Calculated properties

We ran r²SCAN+rVV10 on the band of the Hf-O stretch of OH bonded to Hf (mixed with the bend of OH bonded to Hf; the lower in wavenumber of 2 such; 2 modes per cell) at the reacting site before the step Hf-O-H* + ZrCl4 → Hf-O-ZrCl3* + HCl (earlier: HfCl4 binds at O-H and loses Cl as HCl, then H2O replaces the grafted group's Cl with OH, releasing HCl (three times)) on α-cristobalite SiO2(101) with a single-silanol density of 4.9 nm⁻² (1.6 nm² cell) (remark: such values missed their lab check in r2SCAN+rVV10) and found that its intensity-weighted ⟨ν̃_harm⟩ is 546 1/cm and its harmonic freq. (deuterated, H → D) is 497 1/cm. We ran rev-vdW-DF2 on the band of the twist of GeH2 bonded to two Ge (one mode per cell) at the reacting site after the step Ge2H6(g) → Ge2H5* + H* (at neighbouring atoms of two dimers in one row (bare Si and bare Ge)) on adsorbate-free Si(001)-(2x1) (2.4 nm² cell) (remark: the product may have lower forms) and found that its ν̃_harm is 579 1/cm. We ran DFT-PBEsol on the band of the rock of CH3 bonded to N (the 3rd highest in wavenumber of 3 such; 2 modes per cell) at the reacting site after the step N-H* + Mo(NtBu)2(NMe2)2 → N-Mo(NtBu)2(NMe2)* + HNMe2 on β-Si3N4(0001) functionalized with NH2 at 6.0/nm² and NH at 6.0/nm² (1.5 nm² cell) (remark: such values missed their lab check in r2SCAN+rVV10; the product may have lower forms) and found that its intensity-weighted ⟨ν̃_harm⟩ is 1033 1/cm. When zinc-site sodium complexed with zinc-site silicon in wurtzite zinc monoxide (charge +1, C1 symmetry, local vibrational mode: the 2nd highest of 4) is calculated with PBEsol at r²SCAN's lattice (remark: its lab check passed, but had no case like this), the ν_harm is 800 1/cm. When gallium-site silicon complexed with a gallium vacancy defect in ZB gallium monoarsenide (charge -2, Cs symmetry, local vibrational mode: the 2nd highest of 3) is calculated with PBEsol at r²SCAN's lattice, the harmonic frequency calculated in the 64-atom host supercell with one k-point is 352 1/cm. When the band of the Hf-O stretch of OH bonded to Al and Hf (one mode per cell) at the reacting site after the step O-H* + AlEt3 → O-AlEt2* + C2H6 on hydroxylated monoclinic HfO2(-111) with terminal and bridging OH densities of 2.3 and 2.3 nm⁻² respectively (1.3 nm² cell) is calculated with rev-vdW-DF2 (remark: such values missed their lab check in r2SCAN+rVV10; the product may have lower forms), the ν̃_harm is 418 1/cm. We ran PBEsol at r²SCAN's lattice on B on Si's site next to Si on Hf's site in HfSiO4 [I41/amd] (charge -2, Cs symmetry, local vibrational mode: the 3rd highest of 3, in a phonon gap) (remark: its lab check passed, but had no case like this) and found that its ν_harm is 767 1/cm. When gallium-site beryllium complexed with an interstitial beryllium atom in wurtzite gallium mononitride (charge +1, Cs symmetry, local vibrational mode: the highest of 10, shared by the defect's Be and Be) is calculated with DFT-r2SCAN, the ν_harm is 1063 1/cm and the harmonic LVM frequency for ¹⁵N instead of ¹⁴N at one nitrogen located 1.59 Å from the defect beryllium is 1057 1/cm. We ran DFT-PBEsol on the band of the rock of CH3 bonded to N (mixed with the antisymmetric N-C stretch of CH3 bonded to N; the 3rd highest in wavenumber of 3 such; 7 modes per cell) at the reacting site after the step Hf(NMe2)4 → Hf(NMe2)3* + NMe2* on clean germanium (100) surface with p(2×2) dimer buckling (1.3 nm² cell) (remark: another conformer than in r2SCAN+rVV10; the product may have lower forms) and found that its intensity-weighted ⟨ν̃_harm⟩ is 1032 1/cm. We ran rev-vdW-DF2 on the band of the skeletal bend at Al bonded to two Cl and two O (mixed with the In-O stretch of OH bonded to Al and In; one mode per cell) at the reacting site before the step O-H* + O-AlCl2* → (O)2AlCl* + HCl (earlier: AlCl3 monomer binds at O-H and loses Cl as HCl) on amorphous InGaZnO4 with 6.9 OH per nm² (1.2 nm² cell) (remark: such values missed their lab check in r2SCAN+rVV10; one small patch, and a learned potential made the glass; other bonds also changed, which the equation doesn't show; less sure, as it couples to atoms that were held) and found that its ν̃_harm is 433 1/cm. We ran r²SCAN+rVV10 on a loss peak (mostly the umbrella of CH3 bonded to O) in the infrared difference spectrum (after less before, reacting groups only, field normal to the surface, 20 cm-1 line width) of the step OMe* → H2C=O* + H* (earlier: OMe is adsorbed alone) on pristine Mo(110) slab (1.1 nm² cell) (remark: such values missed their lab check in r2SCAN+rVV10; the product may have lower forms) and found that its ν̃_harm is 1442 1/cm. We ran DFT-r2SCAN on oxygen-site nitrogen complexed with yttrium-site silicon in C-type yttrium sesquioxide (charge -2, C1 symmetry, local vibrational mode: the highest of 3, mainly a stretch of Si-N) (remark: its lab check passed, but had no case like this) and found that its ν_harm is 869 1/cm, its harmonic wavenumber after ¹⁴N → ¹⁵N isotopic substitution at the defect N atom is 849 1/cm and its harmonic wavenumber for ²⁸Si → ³⁰Si isotopic substitution at the Si atom of the defect is 861 1/cm. When Mg on Al's site next to N on O's site in rhombohedral LaAlO3 [R-3c] (charge +4, C1 symmetry, further mode above the host's phonon bands: the highest of 2, largest on an O with 2 Al and 2 La as neighbours) is calculated with DFT-r2SCAN, the ν_harm is 847 1/cm. When the band of the umbrella of CH3 bonded to C (2 modes per cell) at the reacting site before the step ZnEt* → Zn* + Et* (earlier: ZnEt2 dissociates at its bond to Et) on bare Ru(0001) (1.0 nm² cell) is calculated with rev-vdW-DF2 (remark: such values missed their lab check in r2SCAN+rVV10), the intensity-weighted ⟨ν̃_harm⟩ is 1357 1/cm. When Nb on W's site next to O on Se's site in 2H-WSe2 [P63/mmc] (2H polytype, at the measured lattice, charge -1, Cs symmetry, local vibrational mode: the 3rd highest of 5) is calculated with DFT-r2SCAN, the ν_harm is 474 1/cm and the ω_harm (¹⁶O→¹⁸O at defect O) is 449 1/cm. When the band of the Mo-O stretch of O bonded to Mo and W (mixed with the W-O stretch of O bonded to Mo and W; one mode per cell) at the reacting site after the step MoO2Cl2 → MoOCl2* + O* on bare W(110) (1.1 nm² cell) is calculated with r²SCAN+rVV10 (remark: such values missed their lab check in r2SCAN+rVV10; the product may have lower forms), the ν̃_harm is 627 1/cm.